Relaxed structures from a DFT study of an O vacancy holding one H in amorphous In-Sn-Zn oxide (In:Sn:Zn = 4:1:1)

They can include metastable forms and reference structures, such as a clean host or a free molecule. Learned potentials proposed many of the starting structures, and made any amorphous part.

A periodic cell (HIn40O89Sn10Zn10, charge +1), relaxed in r2SCAN:
150
Lattice="12.619 0 0 0 12.619 0 0 0 12.619" pbc="T T T"
O 9.708 7.679 0.099
O 0.497 9.408 0.109
In 11.704 4.906 0.202
O 11.96 2.785 0.343
Zn 2.405 1.11 0.363
O 7.86 10.028 0.394
O 9.552 0.644 0.546
O 3.991 5.852 0.742
In 0.058 11.299 0.84
O 6.872 4.647 0.946
O 3.752 10.013 0.898
In 2.668 4.33 1.044
O 11.992 6.845 1.007
In 4.093 7.961 1.057
O 9.868 4.811 1.249
O 3.937 0.748 1.491
O 10.694 10.921 1.667
O 1.809 2.462 1.834
O 7.033 1.866 1.853
H 4.313 3.35 1.904
Zn 9.986 7.136 1.92
O 12.239 0.449 2.025
Sn 12.379 2.439 2.335
In 3.665 11.456 2.325
Sn 10.169 0.145 2.417
In 7.767 10.075 2.438
Sn 6.325 3.735 2.65
O 1.4 11.028 2.554
O 8.282 12.097 2.716
O 12.126 4.347 2.825
O 2.133 5.29 2.85
In 0.449 6.722 2.792
O 2.329 7.872 2.783
O 5.028 8.055 2.946
O 9.451 8.907 2.988
Sn 3.497 1.944 3.083
O 10.322 2.072 3.132
O 5.736 11.397 3.135
In 9.877 4.267 3.316
O 12.351 8.648 3.333
Sn 6.768 0.565 3.471
O 9.803 6.311 3.607
O 2.972 0.198 3.909
O 5.407 2.051 3.86
O 7.86 3.893 3.88
O 5.13 4.902 3.862
In 3.761 6.564 3.905
Sn 1.525 9.397 3.859
In 10.913 10.012 4.013
In 0.742 12.502 4.043
O 0.359 1.938 4.202
O 7.226 9.214 4.242
O 3.374 10.23 4.226
O 10.614 12.172 4.311
Sn 5.284 9.471 4.424
In 1.214 4.399 4.51
O 2.853 2.976 4.663
In 8.737 7.743 4.684
O 0.037 6.172 4.773
O 0.171 10.661 4.981
O 7.717 0.918 5.256
In 9.862 1.386 5.346
O 9.924 3.594 5.504
O 4.704 7.861 5.622
In 4.409 3.949 5.652
O 2.925 5.585 5.686
O 1.624 8.449 5.677
O 7.636 6.409 5.774
O 10.389 8.655 5.766
In 3.515 11.873 5.792
In 7.925 4.382 6.03
O 5.333 10.791 5.972
O 1.5 0.051 6.118
Zn 0.731 1.916 6.15
In 12.306 7.673 6.175
O 0.525 3.893 6.396
O 6.189 3.402 6.601
O 4.364 0.958 6.687
O 11.437 1.265 6.713
In 11.154 4.4 7.008
In 6.322 7.431 7.042
In 3.208 8.468 7.066
In 0.587 10.989 7.083
In 6.419 1.337 7.197
O 7.699 9.008 7.155
O 2.72 10.558 7.368
In 1.729 5.286 7.545
Zn 6.341 10.317 7.579
O 3.521 3.845 7.702
O 12.113 6.137 7.702
In 9.694 9.022 7.829
O 12.234 9.22 7.771
O 8.312 1.633 8.011
O 9.052 4.597 7.971
O 1.335 2.031 8.114
Sn 3.294 1.793 8.154
O 4.982 8.671 8.242
O 6.492 5.816 8.307
O 2.118 7.303 8.462
O 9.983 10.944 8.482
Sn 12.029 1.413 8.637
O 6.625 11.961 8.578
O 11.384 3.317 8.792
O 0.008 12.094 8.819
O 5.136 2.184 8.965
O 9.688 7.353 9.024
In 8.691 12.423 8.989
In 5.148 4.461 9.056
Zn 8.245 6.103 9.114
Zn 3.291 11.058 9.143
Zn 0.775 8.646 9.227
In 9.318 3.012 9.321
O 1.648 4.792 9.559
Zn 11.226 6.274 9.567
O 3.126 0.424 9.673
O 10.307 1.069 9.745
Zn 11.392 10.955 9.893
O 1.579 10.283 9.997
O 4.364 6.128 10.247
O 6.944 9.258 10.302
In 4.974 8.281 10.355
Zn 1.287 12.424 10.394
O 0.218 1.571 10.588
O 0.032 7.354 10.588
O 4.378 10.415 10.587
In 2.215 6.434 10.676
In 6.319 11.245 10.73
In 1.17 3.331 10.843
In 4.679 1.891 11.012
O 5.656 3.753 11.007
O 10.599 5.055 11.027
O 10.581 9.574 11.038
O 7.647 6.098 11.069
O 8.272 12.103 11.055
O 8.76 2.754 11.38
O 3.076 8.049 11.63
O 11.5 11.957 11.715
O 5.892 0.463 11.768
In 10.972 1.38 11.754
In 7.867 8.185 11.821
O 2.913 2.658 11.866
In 2.471 10.046 11.882
In 5.619 5.57 12.056
Sn 11.628 8.234 12.114
In 8.677 4.72 12.223
O 1.198 4.944 12.247
In 9.614 11.017 12.332
O 1.719 12.093 12.304
O 5.819 7.712 12.354
In 7.658 1.276 12.496

A periodic cell (HIn40O89Sn10Zn10, charge +1), relaxed in HSE06:
150
Lattice="12.619 0 0 0 12.619 0 0 0 12.619" pbc="T T T"
O 9.723 7.697 0.111
O 0.492 9.403 0.118
In 11.702 4.893 0.197
Zn 2.409 1.101 0.362
O 11.95 2.775 0.363
O 7.893 10 0.428
O 9.57 0.673 0.535
O 3.957 5.86 0.715
In 0.056 11.289 0.845
O 6.851 4.642 0.949
O 3.73 10.003 0.914
O 12 6.83 1.011
In 2.652 4.337 1.064
In 4.09 7.96 1.055
O 9.878 4.764 1.242
O 3.924 0.735 1.498
O 10.681 10.93 1.617
O 7.039 1.878 1.844
O 1.797 2.458 1.835
H 4.261 3.345 1.886
Zn 10.002 7.194 1.938
O 12.229 0.435 2.017
Sn 12.375 2.414 2.344
In 3.693 11.453 2.333
Sn 10.175 0.128 2.399
In 7.806 10.099 2.458
O 1.414 11.034 2.565
Sn 6.342 3.737 2.654
O 8.278 12.12 2.683
O 2.106 5.312 2.842
In 0.453 6.769 2.793
O 2.316 7.883 2.806
O 12.118 4.298 2.884
O 4.986 8.037 2.956
O 9.477 8.948 3.048
Sn 3.495 1.947 3.07
O 10.319 2.043 3.148
O 5.748 11.429 3.145
In 9.886 4.274 3.309
O 12.358 8.693 3.333
Sn 6.777 0.583 3.457
O 9.768 6.317 3.585
O 5.41 2.068 3.817
O 5.114 4.891 3.834
O 3.009 0.202 3.918
O 7.871 3.916 3.87
In 3.743 6.556 3.902
Sn 1.533 9.41 3.871
In 0.804 12.492 4.046
In 10.931 10.018 4.091
O 0.355 1.88 4.196
O 7.201 9.171 4.193
O 3.388 10.23 4.22
O 10.569 12.14 4.295
Sn 5.277 9.444 4.426
In 1.198 4.428 4.502
O 2.842 2.992 4.631
In 8.741 7.743 4.693
O 0.042 6.212 4.759
O 0.191 10.684 4.997
O 7.729 0.94 5.23
In 9.881 1.388 5.303
O 9.919 3.604 5.504
In 4.395 3.952 5.627
O 4.706 7.855 5.636
O 2.919 5.579 5.673
O 1.631 8.467 5.682
O 7.647 6.414 5.788
O 10.395 8.639 5.795
In 3.544 11.868 5.794
In 7.929 4.391 6.019
O 5.336 10.765 5.958
O 1.539 0.046 6.127
Zn 0.72 1.914 6.139
In 12.326 7.674 6.202
O 0.517 3.907 6.378
O 6.187 3.405 6.543
O 4.383 0.95 6.702
O 11.419 1.282 6.711
In 11.144 4.387 7.012
In 6.319 7.423 7.048
In 3.214 8.467 7.071
O 7.688 8.996 7.144
In 0.63 10.993 7.092
In 6.417 1.379 7.192
O 2.749 10.552 7.369
In 1.726 5.269 7.544
Zn 6.332 10.31 7.578
O 3.522 3.843 7.683
O 12.109 6.12 7.692
In 9.662 9.013 7.834
O 12.275 9.234 7.766
O 9.032 4.568 7.976
O 8.271 1.606 8.057
Sn 3.289 1.791 8.142
O 1.334 2.037 8.097
O 6.474 5.809 8.303
O 4.982 8.657 8.252
O 2.118 7.287 8.44
O 9.956 10.922 8.495
Sn 12.025 1.418 8.63
O 6.632 11.926 8.608
O 11.359 3.306 8.779
O 0.002 12.106 8.802
O 5.112 2.21 8.958
O 9.677 7.34 8.996
In 8.684 12.409 9.011
In 5.107 4.495 9.061
Zn 8.232 6.083 9.125
Zn 0.792 8.644 9.231
Zn 3.298 11.064 9.155
In 9.302 2.989 9.319
O 3.114 0.424 9.638
O 1.682 4.792 9.562
Zn 11.219 6.284 9.571
O 10.311 1.071 9.755
Zn 11.388 10.952 9.879
O 1.587 10.289 10.004
O 4.362 6.16 10.248
In 4.977 8.295 10.369
O 6.936 9.251 10.35
Zn 1.283 12.428 10.39
O 0.223 1.596 10.571
O 0.036 7.355 10.596
O 4.387 10.416 10.602
In 2.228 6.438 10.672
In 6.32 11.248 10.725
In 1.211 3.328 10.838
In 4.705 1.915 11.001
O 5.607 3.793 10.991
O 10.599 5.071 11.045
O 10.606 9.566 11.047
O 7.652 6.106 11.099
O 8.277 12.079 11.07
O 8.694 2.782 11.352
O 3.067 8.058 11.623
O 5.922 0.493 11.738
O 11.512 11.948 11.703
In 11.014 1.356 11.758
O 2.925 2.622 11.843
In 7.854 8.179 11.861
In 2.465 10.047 11.889
In 5.609 5.575 12.069
Sn 11.638 8.228 12.119
In 8.679 4.716 12.229
O 1.196 4.913 12.247
In 9.624 10.998 12.32
O 1.707 12.083 12.304
O 5.809 7.702 12.371
In 7.68 1.278 12.497

A periodic cell (In40O90Sn10Zn10), relaxed in r2SCAN:
150
Lattice="12.619 0 0 0 12.619 0 0 0 12.619" pbc="T T T"
O 9.713 7.687 0.12
O 0.508 9.401 0.117
In 11.679 4.869 0.188
Zn 2.399 1.104 0.368
O 11.861 2.76 0.419
O 3.684 5.938 0.351
O 7.867 10.018 0.423
O 9.544 0.597 0.574
O 3.732 10.014 0.891
In 0.058 11.287 0.86
O 6.867 4.755 0.969
O 12.004 6.81 1.006
In 2.669 4.285 1.08
In 4.045 7.971 1.053
O 9.857 4.839 1.266
O 3.912 0.672 1.483
O 10.699 10.902 1.686
O 1.784 2.415 1.847
O 4.403 3.364 1.843
O 7.062 1.867 1.898
Zn 9.988 7.097 1.923
O 12.235 0.433 2.056
In 3.667 11.433 2.343
Sn 10.179 0.124 2.445
Sn 12.383 2.428 2.372
In 7.783 10.068 2.465
Sn 6.253 3.759 2.634
O 1.402 11.025 2.565
In 0.443 6.704 2.807
O 2.333 7.868 2.764
O 8.294 12.084 2.77
O 12.124 4.333 2.872
O 2.144 5.303 2.862
O 5.013 8.043 2.929
O 9.47 8.903 3.015
Sn 3.551 1.938 3.057
O 5.759 11.363 3.142
O 10.303 2.051 3.167
In 9.852 4.249 3.322
O 12.359 8.65 3.317
Sn 6.788 0.57 3.513
O 9.825 6.296 3.622
Sn 1.532 9.39 3.849
O 2.974 0.196 3.927
O 7.824 3.89 3.869
O 5.411 1.976 3.961
O 5.198 4.976 3.987
In 3.768 6.567 3.96
In 10.937 10.005 4.039
In 0.772 12.508 4.071
O 7.229 9.169 4.247
O 3.382 10.22 4.229
O 0.317 1.918 4.252
O 10.626 12.153 4.341
Sn 5.295 9.478 4.407
In 1.241 4.405 4.541
O 2.851 2.955 4.656
In 8.776 7.735 4.698
O 0.045 6.174 4.797
O 0.204 10.664 5.004
O 7.752 0.912 5.303
In 9.887 1.391 5.35
O 9.916 3.601 5.516
O 4.73 7.868 5.617
O 1.645 8.435 5.646
In 4.407 3.917 5.656
O 2.918 5.574 5.71
O 7.694 6.414 5.812
O 10.426 8.651 5.786
In 3.534 11.893 5.795
In 7.913 4.376 6.027
O 5.351 10.801 5.959
O 1.513 0.079 6.176
Zn 0.748 1.932 6.192
In 12.349 7.663 6.223
O 0.546 3.898 6.432
O 4.381 0.954 6.728
O 11.435 1.306 6.747
O 6.191 3.402 6.654
In 11.159 4.388 7.028
In 6.351 7.442 7.04
In 3.231 8.473 7.042
In 0.611 10.976 7.113
In 6.436 1.338 7.228
O 7.727 9.023 7.164
O 2.74 10.553 7.342
In 1.759 5.309 7.594
Zn 6.351 10.325 7.569
O 3.534 3.828 7.709
O 12.119 6.121 7.735
In 9.722 9.026 7.843
O 12.27 9.205 7.812
O 9.07 4.59 7.99
O 8.301 1.659 8.091
Sn 3.299 1.781 8.189
O 1.337 2.089 8.217
O 5.013 8.7 8.223
O 6.522 5.816 8.289
O 2.132 7.314 8.374
O 10.001 10.95 8.501
O 6.646 11.962 8.577
Sn 12.02 1.416 8.67
O 11.413 3.333 8.836
O 0 12.102 8.824
O 5.125 2.177 9.019
In 5.176 4.459 9.036
O 9.706 7.356 9.03
In 8.709 12.433 9.013
Zn 8.262 6.109 9.12
Zn 3.291 11.045 9.123
Zn 0.845 8.558 9.267
In 9.336 3.047 9.386
O 3.1 0.371 9.641
O 1.766 4.852 9.622
Zn 11.237 6.274 9.593
O 10.303 1.088 9.781
Zn 11.426 10.923 9.907
O 1.565 10.279 9.972
O 4.43 6.156 10.207
In 4.975 8.299 10.338
O 6.939 9.257 10.335
Zn 1.29 12.431 10.388
O 0.197 1.557 10.633
O 0.044 7.31 10.633
O 4.388 10.442 10.574
In 1.192 3.304 10.746
In 6.322 11.261 10.723
O 5.702 3.788 11.004
O 10.55 5.026 11.021
In 2.357 6.309 10.972
O 10.594 9.556 11.047
In 4.722 1.946 11.083
O 7.652 6.125 11.069
O 8.278 12.082 11.068
O 8.744 2.752 11.436
O 3.091 8.135 11.537
O 11.494 11.936 11.73
O 5.911 0.472 11.781
In 10.964 1.356 11.793
O 2.893 2.609 11.81
In 7.852 8.179 11.858
In 2.468 10.09 11.862
In 5.606 5.59 12.057
Sn 11.641 8.218 12.128
In 8.635 4.729 12.255
O 1.145 4.825 12.264
In 9.619 10.992 12.343
O 1.693 12.092 12.3
O 5.801 7.708 12.399
In 7.661 1.265 12.555

A periodic cell (HIn40O89Sn10Zn10, charge -1), relaxed in r2SCAN:
150
Lattice="12.619 0 0 0 12.619 0 0 0 12.619" pbc="T T T"
O 9.676 7.708 0.113
O 0.405 9.372 0.118
Zn 2.628 0.984 0.227
O 12.13 2.776 0.151
H 4.297 3.424 0.236
In 11.617 4.863 0.241
O 7.892 10.026 0.521
O 9.538 0.577 0.568
In 0.031 11.305 0.822
O 3.505 9.952 0.909
O 6.904 4.983 1.036
O 4.127 5.889 0.956
O 11.909 6.798 1.015
In 2.789 4.367 1.097
O 9.777 4.425 1.144
In 4.059 7.985 1.114
O 4.06 0.657 1.456
O 7.027 2.075 1.685
O 2.031 2.433 1.658
O 10.708 10.893 1.704
O 12.133 0.555 1.921
Zn 9.921 7.317 1.948
Sn 0.085 2.448 2.131
In 3.679 11.39 2.339
Sn 10.149 0.095 2.435
Sn 5.999 3.983 2.516
O 12.018 4.232 2.63
In 7.616 10.203 2.582
O 1.263 11.026 2.585
In 0.392 6.641 2.781
O 2.23 7.809 2.771
O 2.069 5.205 2.886
O 5.605 10.741 2.898
O 8.218 12.229 2.907
O 4.93 7.903 3.008
O 9.373 8.966 3.031
Sn 3.919 1.848 3.142
In 9.75 4.169 3.212
O 9.694 1.905 3.297
O 9.562 6.224 3.435
O 12.28 8.549 3.393
Sn 7.438 1.419 3.575
O 7.6 3.607 3.839
O 2.979 0.181 3.851
Sn 1.469 9.35 3.863
In 3.644 6.541 3.994
In 10.902 9.983 4.032
O 0.281 1.965 4.111
O 5.111 5.019 4.127
In 0.703 12.483 4.062
O 5.563 1.348 4.235
O 3.27 10.181 4.261
O 10.814 12.163 4.283
O 7.18 9.097 4.373
Sn 5.216 9.396 4.385
In 1.216 4.306 4.554
O 2.915 2.866 4.65
O 12.481 5.996 4.708
In 8.674 7.678 4.665
O 0.17 10.564 5.031
In 10.068 1.392 5.382
O 9.895 3.659 5.42
O 7.992 1.147 5.531
O 1.596 8.23 5.598
O 2.768 5.501 5.741
O 4.639 7.798 5.661
O 10.339 8.566 5.736
In 4.306 3.925 5.783
O 7.634 6.316 5.796
In 3.548 11.918 5.78
O 5.291 10.744 5.947
In 7.871 4.291 6.043
O 1.502 0.011 6.069
In 12.261 7.579 6.098
Zn 0.892 1.876 6.164
O 0.477 3.798 6.405
O 11.582 1.191 6.687
O 6.117 3.416 6.748
O 4.314 0.968 6.874
In 11.1 4.399 6.965
In 6.291 7.405 7.005
In 6.383 1.288 7.133
In 3.128 8.354 7.055
In 0.579 10.94 7.098
O 7.673 8.948 7.245
O 2.66 10.426 7.247
Zn 6.299 10.27 7.541
In 1.662 5.158 7.638
O 12.103 6.085 7.667
O 12.188 9.13 7.705
O 3.476 3.836 7.819
In 9.708 8.979 7.813
O 8.987 4.555 7.958
O 1.338 2.015 8.147
O 8.065 1.631 8.28
O 4.9 8.611 8.263
Sn 3.28 1.736 8.445
O 6.458 5.913 8.395
O 2.088 7.186 8.489
O 9.934 10.917 8.45
O 6.564 11.904 8.546
Sn 12.034 1.383 8.631
O 11.293 3.263 8.711
O 12.589 12.032 8.795
O 9.74 7.288 8.963
Zn 3.223 10.805 9.05
In 8.623 12.373 9.014
In 5.242 4.412 9.051
Zn 8.239 6.135 9.13
Zn 0.684 8.508 9.172
O 5.024 2.26 9.269
In 9.269 2.975 9.327
O 2.978 0.049 9.422
O 1.341 4.747 9.643
Zn 11.231 6.173 9.563
O 10.281 0.991 9.668
O 1.487 10.114 9.933
Zn 11.345 10.95 9.885
O 4.298 5.925 10.34
O 6.88 9.334 10.344
In 4.936 8.275 10.362
Zn 1.295 12.418 10.367
O 0.125 1.491 10.55
O 12.595 7.287 10.603
O 4.286 10.351 10.603
In 2.155 6.333 10.697
In 6.171 11.325 10.672
In 1.067 3.252 10.993
O 6.231 3.913 10.987
O 10.563 5.026 11.035
O 10.524 9.548 11.003
O 7.699 6.242 11.092
O 8.207 12.054 11.077
O 2.794 2.149 11.276
In 4.883 2.325 11.393
O 8.898 2.649 11.408
O 3.041 7.951 11.619
O 5.862 0.552 11.717
In 10.894 1.36 11.715
O 11.431 11.923 11.716
In 2.355 9.944 11.822
In 7.813 8.273 11.871
In 5.631 5.659 12.07
Sn 11.566 8.199 12.085
In 8.545 4.657 12.16
O 1.284 4.928 12.338
O 5.752 7.784 12.342
O 1.68 12.02 12.273
In 9.58 10.975 12.352
In 7.669 1.196 12.486

A periodic cell (HIn40O89Sn10Zn10, charge -1), relaxed in HSE06:
150
Lattice="12.619 0 0 0 12.619 0 0 0 12.619" pbc="T T T"
O 12.116 2.784 0.146
O 9.686 7.719 0.121
O 0.398 9.376 0.125
In 11.632 4.875 0.27
Zn 2.562 0.98 0.362
H 4.278 3.406 0.364
O 9.541 0.629 0.524
O 7.909 10.002 0.527
In 0.02 11.304 0.808
O 3.5 9.954 0.934
O 4.081 5.897 0.969
O 11.913 6.814 1.04
In 2.76 4.352 1.113
O 9.784 4.423 1.133
O 6.903 4.964 1.064
In 4.06 7.991 1.115
O 4.059 0.667 1.526
O 10.69 10.902 1.601
O 7.03 2.066 1.657
O 1.986 2.448 1.725
O 12.123 0.553 1.867
Zn 9.945 7.39 1.972
Sn 0.047 2.43 2.141
Sn 10.165 0.075 2.367
In 3.714 11.386 2.363
Sn 6.019 3.964 2.527
In 7.633 10.211 2.572
O 1.28 11.052 2.6
O 12 4.197 2.668
In 0.4 6.708 2.793
O 2.225 7.838 2.808
O 8.237 12.235 2.83
O 2.041 5.236 2.874
O 5.625 10.739 2.915
O 4.912 7.928 3.009
O 9.409 9.019 3.075
Sn 4.016 1.837 3.223
O 9.743 1.904 3.224
In 9.765 4.205 3.192
O 9.549 6.253 3.427
O 12.294 8.617 3.389
Sn 7.522 1.426 3.503
O 7.64 3.603 3.802
O 3.063 0.176 3.909
Sn 1.477 9.38 3.889
In 3.643 6.566 3.968
O 0.233 1.887 4.115
O 5.099 5.045 4.071
In 10.918 9.995 4.115
In 0.79 12.479 4.082
O 10.796 12.136 4.218
O 5.691 1.301 4.315
O 7.186 9.074 4.325
O 3.286 10.179 4.276
Sn 5.236 9.392 4.391
In 1.228 4.371 4.553
O 2.934 2.885 4.657
O 12.494 6.055 4.703
In 8.684 7.693 4.675
O 0.19 10.603 5.059
In 10.195 1.411 5.269
O 8.132 1.123 5.42
O 9.926 3.678 5.388
O 1.589 8.277 5.626
O 2.759 5.549 5.713
O 4.646 7.801 5.667
In 4.303 4.01 5.757
O 7.635 6.322 5.777
O 10.35 8.56 5.768
In 3.576 11.875 5.819
In 7.901 4.317 6
O 5.316 10.716 5.956
O 1.555 0.006 6.093
Zn 0.912 1.888 6.143
In 12.282 7.586 6.147
O 0.486 3.825 6.378
O 6.139 3.406 6.567
O 11.609 1.199 6.662
In 6.431 1.327 6.741
O 4.373 0.931 6.884
In 11.103 4.389 6.961
In 6.275 7.352 7.008
In 3.137 8.347 7.066
In 0.622 10.94 7.119
O 7.651 8.886 7.224
O 2.693 10.416 7.288
Zn 6.253 10.184 7.599
In 1.666 5.151 7.651
O 12.101 6.064 7.673
O 12.225 9.141 7.717
O 3.492 3.875 7.755
In 9.658 8.956 7.824
O 8.959 4.503 7.924
O 1.347 2.035 8.122
O 7.937 1.53 8.182
O 4.902 8.55 8.284
Sn 3.288 1.735 8.379
O 6.433 5.818 8.351
O 2.085 7.175 8.479
O 9.887 10.881 8.451
Sn 12.028 1.384 8.602
O 11.232 3.231 8.674
O 6.541 11.735 8.662
O 12.584 12.047 8.777
O 9.707 7.247 8.923
In 8.543 12.319 8.983
In 5.147 4.453 9.145
Zn 8.206 6.085 9.123
Zn 3.224 10.848 9.101
In 9.18 2.859 9.202
Zn 0.711 8.527 9.193
O 2.947 0.097 9.416
O 4.864 2.363 9.36
O 10.238 0.964 9.602
Zn 11.214 6.195 9.58
O 1.421 4.721 9.663
Zn 11.315 10.97 9.857
O 1.496 10.139 9.962
O 4.292 5.99 10.377
In 4.923 8.263 10.397
O 6.861 9.277 10.403
Zn 1.28 12.453 10.391
O 0.092 1.532 10.511
O 12.599 7.301 10.613
O 4.285 10.334 10.639
In 2.141 6.341 10.726
In 6.176 11.283 10.722
In 1.063 3.255 11.028
O 10.544 9.542 11.003
O 6.11 3.907 11.061
O 10.596 5.089 11.088
O 7.69 6.208 11.099
O 8.203 12.047 11.077
O 8.858 2.675 11.314
O 2.736 2.152 11.444
In 4.81 2.289 11.452
O 3.018 7.961 11.639
O 5.867 0.558 11.72
In 10.88 1.37 11.665
O 11.426 11.944 11.672
In 2.354 9.954 11.848
In 7.803 8.236 11.909
In 8.59 4.661 12.137
In 5.614 5.644 12.136
Sn 11.567 8.204 12.092
In 9.577 10.969 12.312
O 1.669 12.02 12.294
In 7.674 1.214 12.441
O 1.274 4.939 12.35
O 5.749 7.755 12.381

A periodic cell (HIn40O89Sn10Zn10, charge +1), relaxed in r2SCAN:
150
Lattice="12.619 0 0 0 12.619 0 0 0 12.619" pbc="T T T"
O 12.146 2.841 0.117
O 0.249 9.323 0.073
O 9.553 7.661 0.25
O 9.206 0.726 0.388
Zn 2.325 0.904 0.412
In 11.935 4.933 0.426
O 7.612 10.104 0.409
H 4.884 0.323 0.708
In 12.429 11.239 0.771
O 3.496 9.825 0.898
O 7.296 5.328 0.988
O 4.601 5.101 1.129
O 11.889 6.899 1.138
In 4.145 7.88 1.069
In 2.822 4.016 1.203
O 10.062 4.409 1.238
O 4.062 0.421 1.28
O 10.373 10.936 1.47
O 11.8 0.558 1.62
O 1.773 2.158 1.842
O 6.729 2.485 1.821
Zn 9.988 7.592 2.109
Sn 12.438 2.341 2.151
Sn 9.879 0.129 2.258
In 3.571 11.269 2.329
Sn 6.218 4.45 2.389
O 1.201 11.088 2.537
In 7.576 10.357 2.565
O 12.175 4.19 2.803
O 2.117 5.24 2.815
In 0.456 6.774 2.802
O 2.26 7.881 2.833
O 5.515 10.576 2.758
O 7.937 12.471 2.841
O 5 7.697 2.936
O 9.649 2.013 3.112
O 9.277 9.157 3.138
Sn 3.902 1.94 3.222
In 9.873 4.422 3.288
O 12.212 8.69 3.373
Sn 7.474 1.763 3.595
O 9.605 6.448 3.557
O 3.101 0.16 3.809
O 7.7 3.933 3.787
O 4.997 4.837 3.941
Sn 1.391 9.415 3.896
In 3.603 6.488 3.993
O 12.517 1.724 4.126
O 10.52 12.163 4.128
In 0.875 12.512 4.078
In 10.841 10.084 4.195
O 3.213 10.173 4.221
Sn 5.133 9.285 4.28
O 5.622 1.632 4.413
In 1.159 4.369 4.497
O 7.137 9.308 4.492
O 12.551 6.123 4.698
O 2.681 2.756 4.801
In 8.617 7.805 4.847
In 10.341 1.519 5.14
O 0.14 10.71 5.059
O 10.059 3.783 5.329
O 8.199 1.715 5.499
O 4.593 7.769 5.606
In 4.259 3.844 5.688
O 2.774 5.481 5.678
O 7.462 6.32 5.716
O 1.569 8.385 5.672
O 10.407 8.629 5.793
O 5.2 10.591 5.839
In 3.611 11.887 5.812
In 7.909 4.304 5.977
O 1.608 0.043 6.087
Zn 0.936 1.916 6.163
In 12.284 7.617 6.156
O 0.465 3.817 6.371
Zn 7.02 10.42 6.435
O 11.59 1.271 6.732
O 6.064 3.522 6.742
O 4.385 0.908 6.911
In 6.52 1.361 6.859
In 11.119 4.374 7.021
O 7.866 8.799 7.041
In 6.256 7.43 7.062
In 3.153 8.427 7.077
In 0.644 10.983 7.136
O 7.263 12.064 7.255
O 2.754 10.534 7.417
In 1.661 5.164 7.614
O 3.408 3.816 7.691
O 12.192 6.072 7.654
O 9.023 4.518 7.843
O 12.271 9.167 7.766
In 9.811 8.979 7.907
O 1.337 1.974 8.16
Sn 3.275 1.753 8.315
O 4.821 8.335 8.32
O 6.505 5.898 8.431
O 9.998 10.931 8.41
O 2.145 7.146 8.491
O 7.702 1.719 8.601
Sn 12.02 1.411 8.677
O 11.295 3.329 8.842
In 5.163 4.43 8.803
O 0.02 12.056 8.832
In 8.568 12.387 8.827
O 9.848 7.197 8.895
Zn 8.32 6.088 9.028
Zn 0.845 8.591 9.178
Zn 3.387 10.963 9.23
O 4.893 2.426 9.286
In 9.191 2.942 9.267
Zn 11.469 6.28 9.504
O 10.224 1.013 9.618
O 1.403 4.651 9.658
O 3.166 0.326 9.789
Zn 11.294 10.955 9.87
O 1.644 10.192 9.985
O 4.379 5.664 10.398
In 4.95 8.169 10.373
O 6.892 9.095 10.411
Zn 1.278 12.337 10.402
O 0.169 1.474 10.596
O 0.207 7.379 10.57
In 2.206 6.248 10.684
O 4.399 10.293 10.73
O 8.11 11.811 10.758
O 7.739 6.044 10.972
O 10.482 9.429 10.962
In 1.126 3.216 11.082
In 4.687 1.742 11.187
O 9.118 3.011 11.386
O 10.911 5.772 11.361
In 6.311 10.96 11.365
O 11.296 11.942 11.623
In 10.816 1.41 11.72
O 6.113 3.238 11.679
O 3.089 7.804 11.72
In 2.233 9.798 11.919
O 2.92 2.516 12.007
In 5.827 5.336 11.961
Sn 11.468 7.991 11.992
In 7.76 8.082 11.95
O 5.939 0.369 12.094
In 9.433 10.966 12.144
In 9.013 5.053 12.255
O 5.726 7.501 12.343
O 1.567 11.942 12.323
O 1.433 4.923 12.437
In 7.508 1.881 12.502
